At the HISS level, Se replacing Si near the interface of SiO₂ on Si(001) (3.7 Å deep in Si, measured from interface 1) (remark: one site in one model; shallow levels aren't counted) shows an energetically favored charge state with EF at the VBM of silicon of 2 e and a q(EF = EC), Si of 0.00 e.

According to hybrid DFT (HSE06), an O vacancy with added Cl near the Si₄O₅N₂/Si(001) interface (in the amorphous Si₄O₅N₂, 0.3 Å away from interface 1) (remark: one site in one model; shallow levels aren't counted; the passivant doesn't stay bonded at the defect; its depth differs with its charge) has an energetically favored charge state with EF at the VBM of silicon of 1 e and a q(EF = EC), Si of -1 e.